DFT results

Zn2CdMg3O6 (space group No. 8); LAK (remark: doubtful: it includes the strain energy of another functional's geometry); formation energy per atom: -2.3 eV/atom
GaBC (space group P-6m2), on the lattice of AlBC; DFT (PBEsol); DOS near E_F (about ±0.2 eV): 0.186 states/eV per atom; average electron speed at the Fermi level: 10.39 10⁵ m/s
YAl4BN6 (space group P3m1), at 3 GPa; r2SCAN meta-GGA; effective mass of electrons: 1.84 m_0
YSc5N6 (space group No. 12); PET-OMat-S (machine-learned potential); softest optical mode frequency at q = 0 (negative if unstable): 154.8 1/cm
TaCuO3 (space group No. 63); DFT (PBE); formation energy per atom: -2.0 eV/atom
AuLiGa2 (space group Fm-3m); MACE-MPA-0 (machine-learned potential) (remark: without LO-TO splitting); highest phonon wavenumber at q = 0 (without LO–TO splitting): 276 1/cm
CdAs2SnS6, sheet; HSE06 hybrid DFT; electron affinity (EA): 4.2 eV
FeMnCr2 (space group No. 123); DFT (PBE) (remark: doubtful); net magnetization: 0.6 μ_B/atom